Calculations on BaMg2AgZn in I4mm with DFT-LDA yield a calculated VBM–CBM gap of 0.0 eV.

Experimentally, unstrained SrSnO3 (perovskite, Pnma) has an optical gap of 4.06 eV. Calculations on strontium stannate in Imma, #74 (+2.25% shear, axes [001] and [100]) with HSE06 hybrid DFT yield a calculated VBM–CBM gap of 3.5 eV.

With HSE06 hybrid DFT, we obtain for AuBS₂ in P2₁, #4 (keeping the AgBS₂ lattice) a calculated VBM–CBM gap of 1.5 eV.

Calculations on SrBaTe₂ in P4/mmm, #123 (under uniaxial strain of +2% in the [001] direction, other dimensions fixed) with M06 yield a calculated VBM–CBM gap of 3.0 eV.

Calculations on IrV₂C in R-3m, #166 with DFT-LDA yield a calculated VBM–CBM gap of 0.0 eV.

Calculations on BiCs₄AsSb₄ in Fmm2, #42 with TPSSh yield a calculated VBM–CBM gap of 0.8 eV.

Measurements on unstrained AgGaS2 (chalcopyrite, I-42d) find a band gap of 2.75 eV. Calculations on chalcopyrite silver gallium sulfide (-1.5% [001] uniaxial strain) with HSE06 hybrid DFT yield a calculated VBM–CBM gap of 2.3 eV.

With HSE06 hybrid DFT, we obtain for Pd2AuIn4 in C2/m a calculated VBM–CBM gap of 0.0 eV.